Simulation summary

At the HISS level, Ti2Ru(010) (Cmcm, no. 63) (13.2 Å thick film) shows a calculated VBM–CBM gap of 0.00 eV. At the r²SCAN+D3(BJ) level, an As-on-Se substitution (AsSe) (next to 2 Ta and 1 Zr) in Zr2TaSe6 (P-1, no. 2) (site fraction 1/24) shows a unit cell dimension a of 3.678 Å, a lattice constant b of 7.673 Å, a unit-cell parameter c of 8.429 Å, an average distance from the dopant site to its 3 nearest neighbors of 2.583 Å and a relative change in volume per atom of 0.281 %. According to r2SCAN meta-GGA, In2AlTe4 (I-42m, no. 121) (remark: doubtful: it relaxed to a cell whose proportions differ from the given one's by over 8%) has an electronic density of states near the Fermi level (within about 0.2 eV) of 0.364 states/eV per atom, a C11 of 40.36 GPa, a C12 of 16.04 GPa, a C13 of 16.84 GPa, a C33 of 15.87 GPa and a C44 of 14.74 GPa. According to r²SCAN+SOC, a neutral Sn vacancy in La6SnSb (P4/mmm) (32-atom cell) has an electronic density of states near the Fermi level (within about 0.4 eV) of 1.196 states/eV per atom.